Calculated properties

[DFT (r2SCAN)] amorphous In-Ga-Zn oxide (In:Ga:Zn = 1:1:4), Ga atom (bonded to 4 O; 2.44 Å from the defect) at interstitial H (charge -1; as a hydroxyl; nearest metals Ga at 2.4 Å, Zn at 2.5 Å, Zn at 2.6 Å, Ga at 2.8 Å and Ga at 3.0 Å) (remark: such values missed their lab check; a learned potential made the glass; it may ionize in a larger cell; metals trap two of the electrons, and in HSE06 such forms are almost never as stable as charge +1; the sign means little, as η is near 1): quadrupole coupling C_Q of ⁷¹Ga = 24.6 MHz, field-gradient asymmetry η = 0.91
[optB88-vdW//rev-vdW-DF2] Mo(PF3)5 adsorbed on Mo(110) with an N precoverage of 4.6 nm⁻², 1.75 nm² surface supercell (remark: the same calculation in rev-vdW-DF2 missed its lab check on clean surfaces; the layer rearranges into a higher form than its reference, and a lower one may exist; an adsorbed state may be short-lived; the search may have missed a lower arrangement of the layer): formation energy (against Mo(s), HF(g), PH3(g) and H2(g)) = -11.91 eV
[r²SCAN+rVV10] perovskite-phase SrTiO3 with Ca occupying 4 of the Sr sites in 8 formula units, single SQS, (110) film under +2% biaxial strain, space group P1, pseudocubic axes a ≤ b (remark: this method missed its lab check; the perovskite cell's tilts and polarity may come from its cation order; for one orientation of the dopants; the cell is polar, so this may be a frozen ferroelectric's response; r2SCAN+rVV10 missed a lab check of how strain shifts anatase's soft mode; omits the quantum motion that keeps real SrTiO3 non-polar): soft-mode frequency along a = 53 cm-1, soft-mode frequency along b = 87 cm-1, soft-mode frequency along c = 64 cm-1, soft-mode share of the ionic permittivity along a = 0.15, soft-mode share of the ionic permittivity along b = 0.20, soft-mode share of the ionic permittivity along c = 0.17
[LAK + Boltzmann transport with a constant mean free path] CsCl-type ScAg, structure optimized with r2SCAN (remark: the same calculation in r2SCAN missed its lab check): ordinary weak-field Hall coefficient at 295 K (negative if electron-like) = 0.550 ×10⁻¹⁰ m³/C
[a collision-limit estimate on PBE0-D3(BJ)] gas-phase reaction Si(nPr)Cl3 → SiCl3 + nPr (remark: not checked against measurements): log10 of an upper bound on the high-pressure rate constant in s⁻¹ (200 °C) = -20.1, log10 of an upper bound on the high-pressure rate constant in s⁻¹ (300 °C) = -13.1, log10 of an upper bound on the high-pressure rate constant in s⁻¹ (400 °C) = -8.1
[ωB97M-V without VV10//ωB97X-D3(BJ)] gaseous WBr2, name: tungsten dibromide: dipole moment = 1.52 D
[ωB97X-D3(BJ)] the gas-phase abstraction Mo(PhEt)2 + H → Mo(cyclo[C(CH2CH2)CHCHCHCHCH])(PhEt) + H2, PhEt: ethylbenzene: activation entropy at 298 K and 1 bar (from separated reactants, doublet path) = -90.7 J/(mol K), zero-point contribution to the activation enthalpy (from separated reactants, doublet path) = -5.7 kJ/mol
[DFT-PBEsol] Rh(111) under 3% of biaxial compression: work function = 5.37 eV
[r²SCAN+rVV10//rev-vdW-DF2] net deposition reaction Ni(CH2CHCH2)2 (g) + 6 SiH2I2 (g) -> NiSi2 (s) + 4 SiHI3 (g) + 2 CH3CHCH2 (g) + 3 H2 (g) (remark: this method missed its lab check, putting depositions too far uphill): electronic reaction energy = -3.15 eV, reaction free energy with each gas at 1 bar (200 °C) = -4.02 eV, reaction free energy with each gas at 1 bar (300 °C) = -4.22 eV, reaction free energy with each gas at 1 bar (400 °C) = -4.42 eV
[ωB97M-V//ωB97X-D3(BJ)] reaction Se(SiH3)(g) → Se(g) + SiH3(g) (remark: not checked against measurements): bond dissociation energy at 0 K = 3.19 eV
[r²SCAN+rVV10] α-cristobalite SiO2(101) with 4.9 single silanols per nm², C atom (in C10H24N3W; bonded to 3 H and C; one of 6 alike) of the adsorbed product of the step O-H* + W(NtBu)2(NMe2)2 → O-W(NtBu)2(NMe2)* + HNMe2, coverage 0.61 per nm² (remark: the product may have lower forms): bond length C-H = 1.09 Å, bond length C-C = 1.53 Å, height above the adsorbate-free surface's top heavy atom = 1.9 Å
[r²SCAN+rVV10] ZrCl4 adsorption on clean Ia-3 In2O3(111), 0.56 intact molecules per nm² (remark: partly dissociated, with a bond stretched by over 18%; at best metastable, as a reacted form is lower in r2SCAN+rVV10): shortest bond from adsorbate Cl to surface In = 2.65 Å, shortest bond from adsorbate Zr to surface O = 1.97 Å, largest change in Zr-Cl bond length on adsorption = 0.598 Å
[r²SCAN-D4/SMD//B3LYP-D4] process H2O + Si(SiH3)(OSiH3)3 → Si(OH)(OSiH3)3 + SiH4 in the aqueous phase, undissociated solutes at 1 mol L⁻¹ in pure water, no explicit solvent molecules (remark: checked against only a few measurements): Gibbs energy of reaction at 25 °C = -121.0 kJ/mol
[optB88-vdW//r²SCAN+rVV10] amorphous Al2O3 surface bearing 7.2 OH groups per nm², reaction [C5H7O2]* + Ru(tmm)(CO)3 → [C5H7O2]Ru(tmm)(CO)2* + CO (Ru(tmm)(CO)3 = tricarbonyl(trimethylenemethane)ruthenium) at a full inhibitor layer of acetylacetone (enol) (bound by Hacac + OH* → C5H7O2* + H2O; 3.6 per nm²), less one molecule per cell,, 1.11 nm² surface unit cell (remark: not checked against measurements; one patch of a glass that a learned potential made; the slab has a lower form): reaction energy (from the separated reactants to the adsorbed products) = 0.59 eV, reaction energy (from the separated reactants to the separated products) = 0.78 eV
[HISS] missing silicon atom near the interface of pseudomorphic Si0.5Ge0.5 on Si(001), distance into Si0.5Ge0.5 from interface 1: 7.7 Å, first coordination shell of 2 Ge and 2 Si (remark: one site in one model; shallow levels aren't counted): stable charge with the Fermi level at the VBM of Si0.5Ge0.5 = 0.00 e, stable charge with the Fermi level at the CBM of Si0.5Ge0.5 = -2 e
[DFT (LDA)] perovskite SrTiO3, (001) film at -1% biaxial strain, space group I4cm, pseudocubic axes a ≤ b (remark: not checked against measurements; functionals disagree on how polar it is; omits the quantum motion that keeps real SrTiO3 non-polar): mean polar displacement of Ti along a = 0.000 Å, mean polar displacement of Ti along b = 0.000 Å, mean polar displacement of Ti along c = 0.027 Å
[HSE06 (relaxed in HSE06)] nitrogen incorporated in place of oxygen in an amorphous oxide of In, Ga and Zn in the atomic ratio 1:1:2, fourfold oxygen site, bonds before substitution 1.96, 1.97 and 2.12 Å to Zn and 2.17 Å to In, ε_F at the CBM, ½N2 and ½O2 as references (remark: a learned potential made the glass; not checked against measurements, and a related check on crystals missed; one site in one model): formation energy (charge +1) = 6.21 eV, formation energy (charge 0) = 4.54 eV, formation energy (charge -1) = 3.74 eV
[rev-vdW-DF2] CH2C on the Si-terminated (111) surface of CoSi2: shortest bond from adsorbate C to surface Si = 1.85 Å, shortest bond from adsorbate C to surface Co = 1.95 Å, C-C bond length within the adsorbate = 1.33 Å, longest C-H bond length within the adsorbate = 1.10 Å
[LAK on r²SCAN geometries] amorphous oxide with a metal composition of In:Ga:Zn = 2:1:2, O atom (bonded to 2 In, 1 Ga and 1 Zn; 3.45 Å from the defect) at interstitial H (charge +1; as a hydroxyl; nearest metals Ga at 2.3 Å, Ga at 2.3 Å, Zn at 2.7 Å, In at 2.8 Å and Zn at 3.0 Å) (remark: such values missed their lab check; a learned potential made the glass): quadrupole coupling C_Q of ¹⁷O = 3.19 MHz
[hybrid DFT (HSE06)] rutile SnO2 in P42/mnm, N on O's site, charge 0, spin 1/2, about C2v symmetry, nucleus: N with 3 Sn at 2.10 to 2.11 Å, part of the defect and with the most spin: isotropic ¹⁴N hyperfine coupling a = 31.2 MHz, axial ¹⁴N hyperfine coupling b (A∥ = a + 2b) = 41.5 MHz, quadrupole coupling eQVzz/h of ¹⁴N = 4.35 MHz, field-gradient asymmetry η = 0.11, net spin on the atom (in its Voronoi cell) = 0.939 electrons, net s spin on the atom (in its PAW sphere) = 0.023 electrons
[PBE0-D3(BJ)] the gas-phase reaction HfCl3(NHMe) → HfHCl3 + HN=CH2 (remark: not checked against measurements; the saddle lies below the separated products): activation enthalpy at 298 K (one step) = 193.3 kJ/mol, activation entropy at 298 K and 1 bar (one step) = -13 J/(mol K)
[r²SCAN+rVV10] isolated Cu atom on suspended single-layer h-BN containing a hexavacancy (one hexagonal ring removed), at its final position after adsorption (remark: this method missed its lab check): distance from the sheet's mid-plane = 0.01 Å
[B2GP-PLYP-D3(BJ)//ωB97X-D3(BJ)] ionizing collision of an electron with a free GeH2I molecule producing GeH2 + I⁺ + 2e (remark: not checked against measurements): thermochemical threshold energy at 0 K = 12.16 eV
[a collision-limit estimate on ωB97M(2)//PBE0-D3(BJ) with Lindemann falloff] gas-phase reaction cyclo[C(CH2CH3)CH2CH2CH2CH2CH] → cyclo[C(CH2CH3)CH2CH2CH2CHCH] + H (remark: not checked against measurements): log10 of an upper bound on the rate constant in s⁻¹ (300 °C, in 100 Pa of N2) = -15.0
[r²SCAN+SOC + Boltzmann transport with a constant mean free path] LaCu2Ge2 in I4/mmm, No. 139, structure optimized with r2SCAN (remark: not checked against measurements): transverse orbital magnetoresistance Δρ/ρ (averaged over three axes, with field times mean free path at 100 T nm) = 0.96 %, transverse orbital magnetoresistance Δρ/ρ (averaged over three axes, with field times mean free path at 1000 T nm) = 29 %, longitudinal orbital magnetoresistance Δρ/ρ (averaged over three axes, with field times mean free path at 100 T nm) = 0.56 %, longitudinal orbital magnetoresistance Δρ/ρ (averaged over three axes, with field times mean free path at 1000 T nm) = 18 %
[r²SCAN + transition-state theory with r²SCAN vibrations] W adatom on W(321) (bcc), ideal bulk-truncated surface (remark: this method missed its lab check; a lower path may exist): log10 of the defect's own diffusion coefficient in cm²/s at 300 °C (across [-111]) = -21.9, log10 of the surface mass-transport diffusivity δD in cm³/s at 100 °C (across [-111]) = -51.2, log10 of the surface mass-transport diffusivity δD in cm³/s at 300 °C (across [-111]) = -36.4, log10 of the surface mass-transport diffusivity δD in cm³/s at 400 °C (across [-111]) = -32.3
[DFT (r2SCAN)] F-43m SiGe containing 8.7×10²⁰ cm⁻³ of Bi_Ge defects (3.7% of Ge sites), ordered alloy phase, periodic dopants in the neutral charge state, undoped r2SCAN lattice vectors, spin-orbit effects omitted (remark: not checked against measurements): Fermi level above the conduction band edge = 0.257 eV
[r²SCAN on HSE06 geometries] 3C-silicon carbide in F-43m, No. 216, V(C)–N(C) pair, 3C polytype, charge 0, spin 1/2, about Cs symmetry, nucleus: C with 4 Si at 1.87 to 1.90 Å, 1.87 Å from the atom with the most spin, mean of 2 alike: net spin on the atom (in its Voronoi cell) = 0.057 electrons
[r²SCAN-D4//ωB97X-D3(BJ)] product complex of the gas-phase reaction Al(CH3CH(CH3)O)(CH3)2 + Si(OOH)(OSiH3)3 → Al(OOSi(OSiH3)3)(CH3)2 + CH3CH(CH3)OH, singlet; second reactant: a molecular model of a hydroperoxide; surface modeled: silica (remark: not checked against measurements): enthalpy at 298 K relative to the separated reactants = -132.2 kJ/mol
[ωB97M-V//ωB97X-D3(BJ)] gaseous TiCl2(acac), name: (acetylacetonato)dichlorotitanium (remark: not checked against measurements): adiabatic ionization energy = 7.06 eV
[LAK + Boltzmann transport] hcp Ru(0001) roughened by 0.5 monolayer of its own atoms on random lattice sites, averaged over 2 configurations, surface cell area 101 Å² (remark: the same calculation in r2SCAN missed its lab check): diffuseness 1 - p of electron scattering (share of drift momentum lost, 0 if specular) = 0.771, added resistivity times thickness per surface of a thick film = 5.53 μΩ cm nm
[HSE06+D3(BJ)//r²SCAN+rVV10] Ti_2 on Si(111):CH3, one CH3 per outermost Si atom, most stable structure located, not reacted with the substrate (remark: the same calculation in r2SCAN+rVV10 missed its lab check; may include a change of the surface itself; an atom lies within the surface; rests on an intact structure that is metastable against reacting with the surface; the flat form isn't level): binding energy per atom against free atoms (positive if bound) = 1.57 eV